The (11-20) face of rhombohedral NiAgCu3 [R3m, rhombohedral] (thickness t = 6.5 Å) was studied in PET-OMat-S (machine-learned potential), where its surface energy equals 1.39 J/m².
Within HISS, the (100) surface of Cs2AuMnBr6 [I4/mmm] (15.4 Å film) is found to have a maximum spin magnetic moment on a single atom of 4.185 μB.
BaMg8Al4 [I4/mmm] was studied in HISS, where its density of states within about 0.4 eV of the Fermi energy equals 0.323 states/eV per atom.
Cd substituting for Ga (site 4 of 6) in Ga6N3P2As [Pm] (1 in 12) was studied in mBEEF, where its density of states within about 0.4 eV of the Fermi energy equals 0.079 states/eV per atom.